Computed values

Compound	System	Theory	Remark	E_mix (reference: HfVS2Te2 and HfVS2Se2 sheets of the same type) [meV per atom]
HfVS2TeSe	atomically thin sheet	r²SCAN+rVV10	doubtful: it includes the strain energy of another functional's geometry	0.940